Ru(tmm)(CO)3 adsorbed on Ru(0001) precovered with 7.5 CO per nm² (1.59 nm² cell, tmm: trimethylenemethane) was studied in RPBE//rev-vdW-DF2 (remark: the same calculation in rev-vdW-DF2 missed its lab check on clean surfaces; an adsorbed state may be short-lived), where its change in adsorption energy from the clean surface (positive if weaker) equals 2.46 eV.

the gas-phase protolysis TaH3Cp2 + CH3OH → TaH2(CH3O)Cp2 + H2 was studied in ωB97X-D3(BJ), where its reaction entropy at 298 K and 1 bar equals -37.5 J/(mol K) and its zero-point contribution to the reaction enthalpy equals -17.6 kJ/mol.

Within rev-vdW-DF2, the reaction AlCpCl* → AlCl* + (Cp)* on Al/Ru-terminated RuAl(110) (remark: this method missed its lab check; an adsorbate's ring lies on the surface, and has nearly left its metal) is found to have an activation barrier from the adsorbed reactant of 0.14 eV.

The recoil ejection of SiO from the surface of Si0.5Ge0.5(100)-(2×1) with one H on each dimer atom, then O added at 3.3 per nm² (outward-normal kick to the whole SiO group incl. shared ligands, 3 Si-Ge and 1 O-Si bonds to the surface, Si 3.54 Å below the highest atom, 1.22 nm² cell, 0 K) was studied in PBEsol on r2SCAN geometries (remark: not checked against measurements), where its frozen-atom removal energy (to take neutral SiO far away with every atom frozen) equals 7.52 eV.

Within r2SCAN+rVV10, the reaction Si-O + H2 → Si-H + H-O of one molecule with one Si-O bond in amorphous SiO2 of ordinary density, built by bond switching (at one 1.61 Å bond picked as typical, with the attacked Si bonded to 4 O, and the leaving O to 2 Si at an angle of 146° to the bond, before the molecule comes) (remark: the glass is a bond-switching model) is found to have a Bader charge of the attacked Si of 3.27 e and a Bader charge of the leaving O of -1.63 e.

Within r2SCAN+rVV10, the reaction La(CH3CN)2* + 3 F* → La vacancy + LaF3(CH3CN)2(g) at a top La atom (originally bonded to 9 F) on LaF3 (0001) surface (lateral cell area of 1.33 nm²) (remark: not checked against measurements; a state may be metastable) is found to have a desorption energy of the etch product of 5.45 eV.

an O vacancy plus added SH near the interface between amorphous SiO2 and the amorphous InGaZnO4 beneath it (d_int = 1.3 Å (in a-InGaZnO4, from interface #1)) was studied in HSE (remark: one site in one model; the passivant doesn't stay bonded at the defect), where its net spin moment (charge state +6) equals 1 μB and its largest Hirshfeld spin of one atom, on S (charge state +6) equals 0.54 μB.

Within r²SCAN, Ga on As's site next to O on As's site in zinc-blende GaAs (F-43m) (in its lowest form at each charge) is found to have a lowest principal value of the elastic dipole (positive if it expands the crystal) (charge 0) of -11.1 eV, a middle principal value of the elastic dipole (positive if it expands the crystal) (charge 0) of -7.8 eV and a highest principal value of the elastic dipole (positive if it expands the crystal) (charge 0) of 5.1 eV.

An Al–vacancy defect pair (Al_Mg–Va_Mg) in MgO (charge -1, atom: Al with 6 O at 1.90 to 2.07 Å, part of the defect) was studied in r2SCAN ΔSCF (remark: such values missed their lab check, which had only other elements), where its core-level Al 2p binding-energy shift (relative to Al on Mg's site at charge +1) equals -0.85 eV, its initial-state part of the Al 2p shift (relative to Al on Mg's site at charge +1) equals -0.86 eV and its final-state (screening) part of the Al 2p shift (relative to Al on Mg's site at charge +1) equals 0.01 eV.

A N–O defect pair (N_P–O_P) in GaP (charge +1, Cs symmetry, local vibrational mode: the highest of 6, mainly a stretch of Ga-N) was studied in HSE06 at r2SCAN's lattice, where its harmonic wavenumber (64-site cell, one k-point) equals 557 cm-1.

a free-standing (001) slab of monoclinic (P21/c) ZrO2 with 6 cation layers (dopants in the second cation layer: 1 Ce for Zr in a bare 2×1 cell of 54 Å²) was studied in r2SCAN+rVV10 (remark: not checked against measurements), where its mean change on doping in the bond vectors of cation layer 1 (counted from the face near the dopants) equals 0.09 Å, its mean change on doping in the bond vectors of cation layer 2 (counted from the face near the dopants) equals 0.13 Å, its mean change on doping in the bond vectors of cation layer 3 (counted from the face near the dopants) equals 0.08 Å, its mean change on doping in the bond vectors of cation layer 4 (counted from the face near the dopants) equals 0.04 Å, its mean change on doping in the bond vectors of cation layer 5 (counted from the face near the dopants) equals 0.02 Å and its mean change on doping in the bond vectors of cation layer 6 (counted from the face near the dopants) equals 0.02 Å.

Within PBE0-D3(BJ)//ωB97X-D3(BJ), the gas-phase protolysis Si(CH3)2(N(CH3)2)(OCH3) + CH3OH → Si(CH3)(N(CH3)2)(OCH3)2 + CH4 (remark: the same calculation in ωB97M-V missed its lab check on activation energies) is found to have an activation enthalpy at 298 K (from separated reactants, singlet path) of 160.5 kJ/mol.

A surface Pt atom (bonded to 9 Pt, and to C and W of the adsorbate; 0.1 Å above the adsorbate-free surface's top heavy atom) beside the adsorbed product of the step W(CO)6 → W(CO)5* + CO* on bare Pt(111) (coverage 0.94 per nm²) was studied in r2SCAN on r2SCAN+rVV10 geometries (remark: the program warned about the relaxation's electronic state; the product may have lower forms), where its Bader charge of Pt (ground state) equals -0.11 e and its Bader charge of Pt (with the core hole, counting its charge) equals -0.05 e.

a single W adatom on a coherently strained Nb bilayer on a substrate of Mo(110) was studied in r2SCAN+rVV10 (remark: the added element's arrangement is assumed), where its distance to the nearest Nb atom (at the easiest hop's saddle) equals 2.41 Å, its height above the clean surface's outermost atom (at the easiest hop's saddle) equals 1.80 Å, its Bader charge (at the easiest hop's saddle) equals -0.53 e and its magnitude of its Hirshfeld spin moment (at the easiest hop's saddle) equals 0.00 μB.

the Sn_Cu substitutional defect at the (112) symmetric [1-10]-tilt grain boundary in θ-CuAl2 (Γ = 1/0.83 atoms/nm²) was studied in GGA-PBEsol (remark: not checked against measurements), where its segregation energy from a substitutional site in bulk CuAl2 (negative if bound) (most stable site) equals -0.36 eV.

Within r2SCAN+rVV10, the band of the wag of CH2 bonded to two C (2 modes per cell) at the reacting site after the step Ru(EtCp)2 → C14H17Ru* + H* (Ru(EtCp)2 dissociates at a C-H bond of an ethyl's CH3) on clean Ir(111) (lateral cell size 1.0 nm²) (remark: such values missed their lab check in r2SCAN+rVV10; the product may have lower forms) is found to have a harmonic wavenumber of the band's lowest mode of 1306 cm-1 and a harmonic wavenumber of the band's highest mode of 1328 cm-1.